HSE06 predicts that a Si-for-Ga substitution in BaGaSnH (P3m1, #156) has a charge-state transition level (+/0) referenced to the VBM of 0.82 eV and a charge-state transition level (+/0) under the CBM of 0.00 eV. HSE06 predicts that the H self-interstitial in Cd(HF)(AsF6)2 (P2_1/c, #14) has a charge-state transition level (+/-) referenced to the VBM of 4.79 eV and a charge-state transition level (+/-) under the CBM of 2.20 eV. r2SCAN+rVV10 with HSE06 band edges gives N on S's site in CuScSb2S5 (Cmc21) (site 4a at 0 0.21 0.8) a charge-state transition level (0/-) referenced to the VBM of 0.03 eV and a charge-state transition level (0/-) under the CBM of 1.55 eV. DD-RSH-CAM predicts that a F-for-S substitution in Cu2ZnSnSeS3 (P1, #1) (site 1a at 0.86 0.87 0.23) has a charge-state transition level (+/-) referenced to the VBM of 1.17 eV and a charge-state transition level (+/-) under the CBM of 0.38 eV. PBE0 predicts that a defect pair of a N-for-O substitution and a N-for-O substitution in monoclinic HfO2 (P2_1/c, #14) (remark: N_O–N_O(+6) may not be converged) has a charge-state transition level (6+/4+) referenced to the VBM of 0.76 eV. r2SCAN with HSE06 band edges gives an Al-for-Si substitution in SiO2 (I-42d, #122) (remark: further charges may be stable) a charge-state transition level (0/-) referenced to the VBM of 2.98 eV and a charge-state transition level (0/-) under the CBM of 4.73 eV. r2SCAN with HSE06 band edges predicts that a P-for-Se substitution in RuAsSe (P2_1, #4) (site 2a at 0.16 0.37 0.57) has a charge-state transition level (0/-) referenced to the VBM of 0.02 eV and a charge-state transition level (0/-) under the CBM of 1.67 eV. r2SCAN with HSE06 band edges predicts that a F-for-O substitution in Sm(SeO3)Cl (Pnma, #62) (site 4c at 0.25 0.25 0.81) (remark: further charges may be stable; 4f levels left out) has a charge-state transition level (+/0) referenced to the VBM of 2.77 eV, a charge-state transition level (+/0) under the CBM of 3.27 eV, a charge-state transition level (0/-) referenced to the VBM of 3.34 eV and a charge-state transition level (0/-) under the CBM of 2.70 eV. r2SCAN+rVV10 with HSE06 band edges gives the H interstitial in CdIn4P4Se (R3m, #160) (remark: further charges may be stable) a charge-state transition level (+/-) referenced to the VBM of 1.17 eV and a charge-state transition level (+/-) under the CBM of 0.08 eV. HSE06 predicts that a Ga-for-Ge substitution in cubic Mg2Ge has a charge-state transition level (0/-) referenced to the VBM of 0.02 eV and a charge-state transition level (0/-) under the CBM of 0.49 eV. r2SCAN with HSE06 band edges gives the Ca self-interstitial in Ca3SiO (Pnma, #62) (remark: further charges may be stable) a charge-state transition level (2+/+) referenced to the VBM of 0.60 eV, a charge-state transition level (2+/+) under the CBM of 0.01 eV, a charge-state transition level (+/0) referenced to the VBM of 0.61 eV and a charge-state transition level (+/0) under the CBM of 0.00 eV. r2SCAN with HSE06 band edges gives an Al-for-Ge substitution in Zn2GeSiN4 (P2_1, #4) (remark: further charges may be stable) a charge-state transition level (0/-) referenced to the VBM of 0.59 eV and a charge-state transition level (0/-) under the CBM of 3.56 eV.